DFT results

We ran constrained RPA (on r2SCAN's bands without spin) on Rb$_{2}$VO(P$_{2}$O$_{7}$) (space group Pnma) and found that its ratio (cost of electron transfer between two ions)/(orbital broadening by hopping) is 42.49, its U/W for the frontier d manifold in the constrained random-phase approximation is 39.85 and its cRPA Hubbard U for the frontier d bands is 5.5 eV.
We ran constrained RPA (on PBEsol's bands without spin) on CuSe$_{6}$Cl$_{2}$ (space group P$\bar{1}$) and found that its ratio (cost of electron transfer between two ions)/(orbital broadening by hopping) is 1.90, its U/W for the frontier d manifold in the constrained random-phase approximation is 1.56 and its cRPA Hubbard U for the frontier d bands is 0.80 eV.